First-principles data

When monoclinic Co$_3$In$_2$Ge$_2$ [#12] is calculated with DFT (r2SCAN), the enthalpy of formation is 0.1 eV atom⁻¹.
We ran DFT (r2SCAN) on tetragonal Na$_2$BaGdF$_8$ [#119] and found that its enthalpy of formation is -3.4 eV atom⁻¹.
When K2PbBr4 [Cmmm] is calculated with r²SCAN+rVV10, the enthalpy of formation is -1.6 eV atom⁻¹.
We ran DFT (r2SCAN) on rhombohedral Eu$_3$TcO$_6$ [#148] and found that its enthalpy of formation is -2.8 eV atom⁻¹.